titanium trialuminide (I4/mmm, no. 139), vacancy-mediated hafnium diffusion, replacing aluminum, paired with a vacancy on the Al sublattice, rich limits from elemental solids or vacancy formation energy falling to zero, secondary compounds ignored
functional: optB86b-vdW on r2SCAN geometries
remark: the same calculation in r2SCAN missed its lab check; an upper bound; diffusion in real samples may be far faster
E_a for diffusion, equilibrium c_v, Ti-rich: 2.83 eV
E_a for diffusion, equilibrium c_v, Al-rich: 3.37 eV

CoSi2 (Fm-3m), Al migration by the vacancy mechanism, on Si's site, paired with a vacancy of Si, rich limits set by the pure elements or spontaneous vacancies, ignoring other compounds
functional: RPBE on r2SCAN geometries
remark: the same calculation in r2SCAN missed its lab check; a structure wasn't relaxed in its final electronic state; a saddle isn't fully relaxed; an upper bound; diffusion in real samples may be far faster
E_a for diffusion, equilibrium c_v, Co-rich: 2.94 eV
E_a for diffusion, equilibrium c_v, Si-rich: 3.56 eV

nickel monoaluminide (Pm-3m, no. 221), vacancy-mediated palladium diffusion, replacing aluminum, paired with a vacancy on the Al sublattice, rich limits from elemental solids or vacancy formation energy falling to zero, secondary compounds ignored
functional: RPBE on r2SCAN geometries
remark: the same calculation in r2SCAN missed its lab check; an upper bound; diffusion in real samples may be far faster
E_a for diffusion, equilibrium c_v, Ni-rich: 2.53 eV
E_a for diffusion, equilibrium c_v, Al-rich: 3.57 eV

WSi2 (I4/mmm), Pt migration by the vacancy mechanism, on Si's site, paired with a vacancy of Si, rich limits set by the pure elements or spontaneous vacancies, ignoring other compounds
functional: optB86b-vdW on r2SCAN geometries
remark: the same calculation in r2SCAN missed its lab check; may not be converged with the cell's size; diffusion in real samples may be far faster
E_a for diffusion, equilibrium c_v, W-rich: 2.08 eV
E_a for diffusion, equilibrium c_v, Si-rich: 2.54 eV

rhodium (Fm-3m, no. 225), vacancy-mediated lanthanum diffusion, Rh-site substitutional–vacancy pair, vacancy also on the Rh site
functional: optB86b-vdW on r2SCAN geometries
remark: the same calculation in r2SCAN missed its lab check on differences between solutes
activation energy of diffusion with equilibrium vacancies: 2.91 eV
activation energy for diffusion with a frozen-in vacancy concentration: 0.86 eV

molybdenum disilicide (I4/mmm, no. 139), vacancy-mediated molybdenum self-diffusion, self-diffusion, chemical potential range limited by elemental solids or spontaneous vacancy formation, neighboring compounds on the phase diagram disregarded
functional: optB86b-vdW on r2SCAN geometries
remark: the same calculation in r2SCAN missed its lab check; may not be converged with the cell's size; a structure wasn't relaxed in its final electronic state; diffusion in real samples may be far faster
E_a for diffusion, equilibrium c_v, Mo-rich: 9.67 eV
E_a for diffusion, equilibrium c_v, Si-rich: 8.29 eV

titanium diboride (P6/mmm, no. 191), vacancy-mediated tungsten diffusion, replacing titanium, paired with a vacancy on the Ti sublattice, rich limits from elemental solids or vacancy formation energy falling to zero, secondary compounds ignored
functional: RPBE on r2SCAN geometries
remark: the same calculation in r2SCAN missed its lab check; may not be converged with the cell's size; diffusion in real samples may be far faster
E_a for diffusion, equilibrium c_v, Ti-rich: 11.81 eV
E_a for diffusion, equilibrium c_v, B-rich: 8.71 eV

RuTi (Pm-3m), Mo migration by the vacancy mechanism, on Ru's site, paired with a vacancy of Ru, rich limits set by the pure elements or spontaneous vacancies, ignoring other compounds
functional: r2SCAN meta-GGA
remark: this method missed its lab check; an upper bound; diffusion in real samples may be far faster
E_a for diffusion, equilibrium c_v, Ru-rich: 7.19 eV
E_a for diffusion, equilibrium c_v, Ti-rich: 5.49 eV

TiSi2 (Fddd), Zn migration by the vacancy mechanism, on Si's site, paired with a vacancy of Si, axes a < b < c, rich limits set by the pure elements or spontaneous vacancies, ignoring other compounds
functional: r2SCAN meta-GGA
remark: this method missed its lab check; diffusion in real samples may be far faster
E_a for diffusion, equilibrium c_v, Ti-rich: 2.33 eV
E_a for diffusion, equilibrium c_v, Si-rich: 3.12 eV

zirconium (P63/mmc, no. 194), vacancy-mediated silver diffusion, Zr-site substitutional–vacancy pair, vacancy also on the Zr site
functional: RPBE on r2SCAN geometries
remark: the same calculation in r2SCAN missed its lab check on differences between solutes
activation energy of diffusion with equilibrium vacancies: 2.69 eV
activation energy for diffusion with a frozen-in vacancy concentration: 0.64 eV

zirconium nitride (Fm-3m, no. 225), vacancy-mediated titanium diffusion, replacing zirconium, paired with a vacancy on the Zr sublattice, rich limits from elemental solids or vacancy formation energy falling to zero, secondary compounds ignored
functional: RPBE on r2SCAN geometries
remark: the same calculation in r2SCAN missed its lab check; diffusion in real samples may be far faster
E_a for diffusion, equilibrium c_v, Zr-rich: 5.55 eV
E_a for diffusion, equilibrium c_v, N-rich: 3.58 eV

tantalum disilicide (P6222, no. 180), vacancy-mediated molybdenum diffusion, replacing tantalum, paired with a vacancy on the Ta sublattice, rich limits from elemental solids or vacancy formation energy falling to zero, secondary compounds ignored
functional: PBEsol on r2SCAN geometries
remark: the same calculation in r2SCAN missed its lab check; an upper bound; a lower path may be missing; diffusion in real samples may be far faster
E_a for diffusion, equilibrium c_v, Ta-rich: 8.86 eV
E_a for diffusion, equilibrium c_v, Si-rich: 7.11 eV

vanadium nitride (P-6m2, no. 187), vacancy-mediated copper diffusion, replacing nitrogen, paired with a vacancy on the N sublattice, rich limits from elemental solids or vacancy formation energy falling to zero, secondary compounds ignored
functional: optB86b-vdW on r2SCAN geometries
remark: the same calculation in r2SCAN missed its lab check; an upper bound; diffusion in real samples may be far faster
E_a for diffusion, equilibrium c_v, V-rich: 3.34 eV
E_a for diffusion, equilibrium c_v, N-rich: 6.07 eV

copper dialuminide (I4/mcm, no. 140), vacancy-mediated molybdenum diffusion, replacing aluminum, paired with a vacancy on the Al sublattice, rich limits from elemental solids or vacancy formation energy falling to zero, secondary compounds ignored
functional: r2SCAN meta-GGA
remark: this method missed its lab check; diffusion in real samples may be far faster
E_a for diffusion, equilibrium c_v, Cu-rich: 2.05 eV
E_a for diffusion, equilibrium c_v, Al-rich: 2.28 eV

NiSi (Pnma), W migration by the vacancy mechanism, on Ni's site, paired with a vacancy of Ni, axes b < a < c, rich limits set by the pure elements or spontaneous vacancies, ignoring other compounds
functional: optB86b-vdW on r2SCAN geometries
remark: the same calculation in r2SCAN missed its lab check; diffusion in real samples may be far faster
E_a for diffusion, equilibrium c_v, Ni-rich: 3.91 eV
E_a for diffusion, equilibrium c_v, Si-rich: 2.93 eV

dititanium nitride (P42/mnm, no. 136), vacancy-mediated manganese diffusion, replacing titanium, paired with a vacancy on the Ti sublattice, rich limits from elemental solids or vacancy formation energy falling to zero, secondary compounds ignored
functional: r2SCAN meta-GGA
remark: this method missed its lab check; diffusion in real samples may be far faster
E_a for diffusion, equilibrium c_v, Ti-rich: 5.92 eV
E_a for diffusion, equilibrium c_v, N-rich: 3.71 eV